Calculated properties

crystal, symmetry, functional, high-frequency edge of the phonon DOS [cm-1], maximum longitudinal phonon frequency at the Gamma point [cm-1], phonon band centre [cm-1], ΘD from the first moment of the phonon DOS [K], largest phonon DOS gap [cm-1], ZPE [meV/atom]
Ca4Ta2O9, P21/c, r2SCAN, 817, 817, 336, 645, 55, 62.5